Within r2SCAN+rVV10, the (10-10) surface of trigonal zinc beryllium telluride (Zn3BeTe4) in P3m1 is found to have a surface energy of 0.40 J/m².
Within HSE06, as a correction to r2SCAN+rVV10, the (001) surface of monoclinic titanium vanadium oxide (Ti4V2O13) in C2/m is found to have an E_vac − E_VBM (HSE06) of 9.80 eV and a depth of the HSE06 conduction band edge below the vacuum level at the most stable surface of 6.54 eV.
Within DFT-r2SCAN, the (010) surface of orthorhombic Cu2CdSiS4 in Pmn21 is found to have a surface energy of 0.24 J/m².
Within DFT-r2SCAN, monoclinic copper(I) antimonide in P21/c is found to have a mean atomic volume of 16.9 Å³ per atom.
Ba35ZnO36 in P1 was studied in r2SCAN0, where its formation enthalpy equals -2.69 eV per atom.
rhombohedral actinium scandium aluminum oxide (Ac2ScAlO6) in R-3 was studied in r2SCAN with spin-orbit coupling, where its r2SCAN spin splitting at the valence band maximum equals 0.000 meV, its r²SCAN linear spin-splitting constant α_VBM equals 0.00 eV Å, its Rashba contribution to the spin texture at the valence band edge (r2SCAN) equals 0.00 %, its conduction-band-edge spin splitting calculated with r²SCAN equals 0.000 meV and its coefficient of the k-linear term in the conduction-band-edge spin splitting calculated with r2SCAN equals 0.00 eV Å.
Within DFT (LDA), hexagonal Cr2GaGeC in P-6m2 is found to have a magnetization M of 0.00 μB per atom.
Within r2SCAN+U, orthorhombic manganese hafnium oxide (MnHfO3) in Ibca is found to have a computed smallest direct gap of 2.67 eV and a computed E_gap with SO coupling of 2.67 eV.
Within DFT-r2SCAN, rhombohedral Zr6O2N5 in R-3m is found to have a formation enthalpy of -2.27 eV per atom.
Within r2SCAN+rVV10, the (013) surface of orthorhombic yttrium palladium antimonide (YPdSb) in Pnma is found to have a surface energy of 1.29 J/m².
Within DFT-HSE06, triclinic Rb2UO2Cl4·2H2O in P-1 is found to have a computed smallest direct gap of 4.26 eV and a computed E_gap with SO coupling of 3.92 eV.
orthorhombic NaSbN2 in Pna21 was studied in r2SCAN+rVV10, where its ρ equals 4.66 g/cm3, its E_compound − E_competing phases equals 268 meV per atom and its cohesive energy equals 3.35 eV per atom.
Sr3Lu4O9 in R32 was studied in DFT-r2SCAN, where its magnetization M equals 0.00 μB per atom.
Within DFT-r2SCAN, cubic intermetallic Ti6RhIn in Pm-3 is found to have a formation enthalpy of -0.28 eV per atom.
Within DFT-HSE06, cubic strontium tin oxide (Sr6SnO8) in Fm-3m is found to have a computed Eg of 3.98 eV.
The (110) surface of GGG (GGG) was studied in DFT-r2SCAN, where its surface energy equals 1.87 J/m².